When the gas-phase reaction AlMe2(NEt2) → AlHMe2 + EtN=CHMe is calculated with ωB97M-V//PBE0-D3(BJ) in PySCF (remark: not checked against measurements; the saddle lies below the separated products), the one-step enthalpic barrier at 298 K is 140.9 kJ/mol.
We ran ωB97M-V/C-PCM//B3LYP-D4 on the aqueous cleavage of the Si-O bond of Si(OSi(OH)3)F2-OSi(OH)3 (a cluster model of SiO2) by water (neat H₂O, associative path, 3 added explicit H₂O) (remark: this method missed its lab check; the change with temperature is unreliable) and found that its log10 k (Eyring, per bond, k in s⁻¹, 80 °C, pure water) is 4.2 and its log10 k (Eyring, per bond, k in s⁻¹, 160 °C, pure water) is 4.1.